DFT results

Crystal & Symmetry & Case & Method & Remark & Result \\
\hline
Al diffusion along the Σ13 (320)[001] symmetric tilt grain boundary in fcc Cu & - & - & PBEsol & the same calculation in r2SCAN missed its lab check & Al–V pair migration energy along [001] (Cu sites) 0.76 eV; Al–V pair migration energy along [23̄0] (Cu sites) 1.39 eV; E_m^[001] (Al interstitial/interstitialcy) 1.02 eV; E_m^[23̄0] (Al interstitial/interstitialcy) 1.57 eV \\
clean Mo(110) & - & one impact of a neutral 25 eV Kr atom, perpendicular impact on a slab at 0 K, lateral offsets of 0.87 Å from an uppermost Mo and 0.84 Å from Mo lying 2.1 Å below the top, depth positive below the highest host atom & r²SCAN molecular dynamics & one trajectory, not a mean & E_kin,slab(t = 1.3 fs) 0.00 eV; E_kin,slab(t = 9.8 fs) 0.00 eV; E_kin,slab(t = 18.4 fs) 0.00 eV; E_kin,slab(t = 27 fs) 0.01 eV; E_kin,slab(t = 36.1 fs) 0.43 eV; E_kin,slab(t = 43 fs) 4.82 eV \\
gallium arsenide & - & nearest-neighbor Se_As–Hᵢ pair, charge +1, spin 1/2, about C3v symmetry, nucleus: As with 4 Ga at 2.42 to 2.46 Å, 3.63 Å from the atom with the most spin, mean of 3 alike & DD-PBE0 on HSE06 geometries & this charge is never the stable one; the isotropic part lacks core polarization & A_iso(⁷⁵As) 17.1 MHz; b(⁷⁵As) (anisotropic hf term, A∥ = a + 2b) 1.86 MHz \\
otherwise adsorbate-free AlN(101̄0) & - & reaction B(C2H5)3(g) + NH2* → NH(B(C2H5)2)* + C2H6(g) (exchange with a surface group; the two bonds swap partners) at a surface Al atom, H* on a neighboring N, 1.23 nm² periodic cell & rev-vdW-DF2//r²SCAN+rVV10 & not checked against measurements & binding energy of the reactant to the surface (negative if bound) -1.76 eV; energy of reaction ΔE_r (reactants and products both separated) -1.74 eV; ΔE_rxn from separated reactants to products still adsorbed on the surface -2.18 eV; desorption energy of the gas-phase product 0.44 eV \\
diamond (carbon) & - & nearest-neighbor O_C–O_C pair, charge -1, Cs but nearly C2h symmetry & PBEsol at r²SCAN's lattice & - & average distance to 2 neighbouring C atoms from the defect O whose closest C is nearer 1.384 Å; avg. O–C separation (2 C neighbours, O of the defect more distant from its closest C) 1.384 Å \\
gallium nitride & - & nearest-neighbor Ca_Ga–Fe_Ga pair, charge +1, spin 5/2, about Cs symmetry, nucleus: Ga with 4 N at 1.94 to 1.97 Å, 3.17 Å from the atom with the most spin, mean of 2 alike & HSE06 & the ground state is unsure & e²qQ/h for ⁶⁹Ga 7.91 MHz; quadrupolar asymmetry parameter η_Q 0.69; spin-up minus spin-down electron count in the atom's Voronoi cell 0.009 electrons; net s-electron spin within the atom's projector augmented-wave sphere 0.002 electrons; PAW-sphere p spin population of the atom 0.005 electrons; N_d↑ − N_d↓ in the atom's PAW sphere 0.003 electrons \\
net reaction W(C₆H₆)₂(gas) + 6 O₂(gas) → W(solid) + 12 CO(gas) + 6 H₂(gas) & - & - & RPBE//rev-vdW-DF2 & this method missed its lab check, putting depositions too far uphill & ZPE-uncorrected reaction energy (electronic energies only) -12.58 eV; Gibbs reaction energy at 200 °C, all gases at 1 bar each -22.09 eV; Gibbs reaction energy at 300 °C, all gases at 1 bar each -23.74 eV; Gibbs reaction energy at 400 °C, all gases at 1 bar each -25.40 eV \\
ordered Hf₀.₅Zr₀.₅O₂ & Pc & nearest-neighbor C_O–Ti_Hf pair, polar orthorhombic phase, Hf and Zr in alternate (001) planes, charge -1, spin 1/2, on the O site with 2 Hf and 1 Zr at a mean 2.11 Å, about C1 symmetry, nucleus: Zr with 6 O at 2.03 to 2.32 Å and 1 C at 2.27 Å, 2.27 Å from the atom with the most spin & HSE06 & hardly checked against measurements for such a metal; this charge is never the stable one; the isotropic part is numerically unsure by about 3 MHz; the isotropic part lacks core polarization & isotropic ⁹¹Zr HFCC -0.94 MHz \\
monoclinic hafnium oxide & P2₁/c & Te_O, +2 charge state, on the oxygen site with 3 hafnium neighbors between 2.04 and 2.14 Å & r2SCAN & such values missed their lab check & oxygen 1s initial-state core-level shift (CLS) in binding energy with respect to the pristine crystal, for the one atom with the lower value among 2 inequivalent types 4.3 Å from the center of the defect 0.68 eV; initial-state O 1s core-level binding energy shift relative to the pristine crystal for an atom 4.3 Å from the defect center (higher value of 2 inequivalent site types at that distance) 0.75 eV \\
reaction AlH3(N(CH3)3)* → AlH3* + N(CH3)3* on Ru(0001) precovered with 2.5 acac per nm² & - & 1.59 nm² cell, acac: acetylacetonate & harmonic transition-state theory on rev-vdW-DF2 & this method missed its lab check on clean surfaces' barriers; the barrier may be too high, as the path starts above the reactants' lowest state; only an estimate, as no saddle converged; may be too fast, as any rise to the separated fragments isn't counted & log10(k_1/s⁻¹), forward step, T = 200 °C -7.5; log10(k_1/s⁻¹), forward step, T = 300 °C -3.7; log10(k_1/s⁻¹), forward step, T = 400 °C -1.1; log10 of the reactive sticking coefficient at 300 °C, neglecting site blocking by the layer 0.0 \\
sinoite (disilicon dinitride oxide) & - & Wᵢ, in the lowest-energy configuration along its migration path & r2SCAN & not checked against measurements & relaxation volume of the defect with charge +2, electron chemical potential at the VBM -2.5 Å³; relaxation volume in charge state +2 with the Fermi level at the conduction band minimum 18.8 Å³ \\
the reaction 2 Ni(iPr-dad)2(g) + 3 Al(CH3CH(CH2)CH3)3(g) → Ni2Al3(s) + 9 CH3C(CH2)CH3(g) + 8 CH3CCH(g) + 8 HCN(g) + 33/2 H2(g) & - & iPr-dad: 1,4-diisopropyl-1,4-diazabutadiene & optB88-vdW//rev-vdW-DF2 & this method missed its lab check, putting depositions too far uphill & ZPE-uncorrected reaction energy (electronic energies only) 35.56 eV; Gibbs reaction energy at 200 °C, all gases at 1 bar each 3.69 eV; Gibbs reaction energy at 300 °C, all gases at 1 bar each -1.85 eV; Gibbs reaction energy at 400 °C, all gases at 1 bar each -7.42 eV \\
amorphous Ga₂O₃ (a-Ga₂O₃) & - & Ga atom (neighbours O at 1.87, 1.93, 1.97 and 1.99 Å; H at 1.63 Å; nearest metal Ga at 3.02 Å; 1.63 Å from the defect) at interstitial H (charge -1; as H on metal; nearest metals Ga at 1.6 Å, Ga at 1.8 Å, Ga at 2.8 Å, Ga at 2.9 Å and Ga at 3.0 Å) & HSE06 ΔSCF on r²SCAN geometries & not checked against measurements; a learned potential made the glass; usually not the lowest form at this charge; without the cell's charged background, about 0.2 eV higher per unit of positive charge & Ga 2p binding energy relative to the average for gallium in the defect-free film -0.46 eV \\
polar orthorhombic (Pca21) ZrO2 with Sc on 6.25% of the cation sites and Cl on 3.12% of the anion sites & - & stress-free, one quasi-random Zr30Sc2O62Cl2 cell, uniform polarization reversal with the polar and spacer layers swapping roles & r²SCAN+rVV10 & - & average anion displacement during polarization switching, measured against the cations 0.488 Å; anion effective charge Z_eff averaged over its displacement -1.91 e \\
Zr impurity at the Σ5 (310)[001] symmetric tilt grain boundary in face-centered cubic Rh & - & solute concentration at the boundary of 1 atom/0.91 nm² & r2SCAN & this method missed its lab check & E_seg at the most favorable segregation site, relative to a substitutional site in bulk Rh (negative if bound) -0.88 eV \\
chlorine substituting for oxygen in amorphous indium gallium zinc oxide (In:Ga:Zn = 1:3:6) & - & site average & DD-PBE0 & a learned potential made the glass; not checked against measurements; a lower hop is often missed; one hop doesn't show how mobile it is; the sites that gave a value needn't be typical & minimum Cl jump barrier, charge state +1 1.25 eV \\